Simulation summary

We ran r2SCAN meta-GGA on the (110) surface of Ni-Cu compound Ni5Cu [P4/mmm] (6.9 Å film) and found that its surface energy σ is 2.4 J/m².
We ran HSE06 hybrid DFT on a germanium substitutional on silicon (GeSi) (7-fold site) in palladium gold silicide Pd2AuSi4 [R-3m] (1 in 28) and found that its electronic DOS in a window of about ±0.4 eV centered on the Fermi energy is 0.256 states/eV per atom.
When the (110) surface of Pt5NiCu4 [P4/mmm] (5.8 Å film) is calculated with MACE-MPA-0 (machine-learned potential), the surface energy σ is 1.7 J/m².
We ran DFT (PBEsol) on the (100) surface of La2ScTe2S2 [I4/mmm] (7.2 Å film) and found that its surface energy σ is 0.6 J/m².